Computed values

complexation equilibrium [Pd(C3H2O4)(H2O)2](aq) + C3H2O4²⁻(aq) ⇌ [Pd(C3H2O4)2]²⁻(aq) + 2 H2O, ligand, in any protonation state: malonate by ωB97M-V/SMD//B3LYP-D4 with 12 explicit outer waters plus a DLPNO-CCSD(T) correction found without them (remark: the same calculation in ωB97M-V/SMD missed its lab check; the method's mean absolute error on like measurements is 2.3 log units) → log K for binding at 25 °C 6.1
clean GaAs(110) with adsorbed C2H4, non-dissociative adsorption, θ = 0.74 nm⁻² by r2SCAN+rVV10 → slab deformation energy 0.13 eV, adsorbate deformation energy 0.02 eV, interaction energy (E_int) of the distorted fragments, adsorbate and surface -0.67 eV, non-local dispersion part of the adsorption energy -0.19 eV, ΔZPE_ads 0.06 eV, harmonic wavenumber of the highest-frequency adsorbate mode 3214 cm-1
AlH2(iPr-amd) adsorbed on Al/Ni-terminated NiAl(110), iPr-amd: N,N'-diisopropylacetamidinate by detailed balance with unit sticking on r2SCAN+rVV10//rev-vdW-DF2 (remark: the same calculation in rev-vdW-DF2 missed its lab check on binding energies) → base-10 logarithm of the desorption rate constant in s⁻¹ at 400 °C -2.1
C2H2 adsorbed on the mixed aluminum/cobalt-terminated (110) face of CoAl already covered with 4.4 CO species per square nanometer, in-plane cell area 0.91 nm² by rev-vdW-DF2 (remark: this method missed its lab check on clean surfaces) → E_ads (negative if bound) -2.98 eV, adsorption energy penalty vs. the clean surface (positive = weaker binding) 0.08 eV
zinc selenide, Zn-site As, charge state +1, free-carrier scattering neglected, defect concentration 1 × 10²⁰ cm⁻³ by PBEsol (partly with r2SCAN force constants) + T-matrix and Boltzmann transport (remark: the same calculation in r2SCAN missed its lab check on dopants that give free carriers; the defect's scattering is probably a little low; from a small supercell, whose images affect the defect strongly) → mean defect-induced phonon scattering rate at 0.5 THz 0.36 ns⁻¹, mean defect-induced phonon scattering rate at 1 THz 13 ns⁻¹, mean defect-induced phonon scattering rate at 1.5 THz 100 ns⁻¹, mean defect-induced phonon scattering rate at 2 THz 41 ns⁻¹, mean defect-induced phonon scattering rate at 3 THz 13 ns⁻¹
SiH3 on CoSi(100), Co/Si-terminated, precovered with EtCp at 1.9 nm⁻², in-plane cell area 1.56 nm² by rev-vdW-DF2 → net Bader charge of the adsorbate 0.02 e, adsorption-induced work function shift Δφ 0.06 eV, highest adsorbate normal-mode frequency (harmonic approximation) 2097 cm-1
a free-standing (100) film of 8 cation layers cut from tetragonal (P42/nmc) Hf0.5Zr0.5O2, indexed on a 3.6 × 3.6 × 5.2 Å cell, Hf and Zr in alternate planes, with 3 HCl taken up on each face per 37 Å² cell by r2SCAN+rVV10 (remark: not checked against measurements; some molecules are loosely bound and turn easily; sensitive to the arrangement of H) → vacuum-level difference ΔE_vac between the two sides (absolute value) 0.00 eV
amorphous In-Ga-Zn-O (In:Ga:Zn = 3:1:1), Ga atom (bonded to 5 O; to 4 O without the defect; 3.27 Å from the defect) at an O vacancy with one H 3.9 Å away (charge -1; as H on metal; the missing O was bonded to 2 In and 1 Zn; the metals nearest to the vacant site are Ga at 1.1 Å, Zn at 1.8 Å, Zn at 2.0 Å, In at 3.3 Å and Zn at 3.4 Å) by r2SCAN (remark: such values missed their lab check; a learned potential made the glass; it may ionize in a larger cell; metals trap two of the electrons, and in HSE06 such forms are almost never as stable as charge +1) → ⁷¹Ga quadrupolar coupling constant C_Q 24.7 MHz, quadrupole asymmetry parameter η 0.09